First-principles data

When gaseous Zn(OtBu)2 (name: bis(tert-butoxo)zinc) is calculated with binary-encounter-Bethe (BEB) theory on G0W0 levels//ωB97X-D3(BJ) (remark: this method missed its lab check), the peak value of the total electron ionisation cross-section Q$_{ion}$ is 29.0 Å².
We ran harmonic transition-state theory on rev-vdW-DF2 on CH$_2$CHNCCH$_2$* → CH$_2$CNCCH$_2$* + H* on Co/Si-terminated CoSi$_2$(110) (remark: this method missed its lab check on barriers) and found that its log10 of the reverse rate constant in s⁻¹ at 300 °C, per site at unit coverages is 7.5 and its reactive sticking coefficient at 300 °C (log10) is 0.0.